Simulation summary

We ran r2SCAN on Sc2Fe5CoB2 (P4/mbm) and found that its net magnetic moment is 1.08 μB per atom.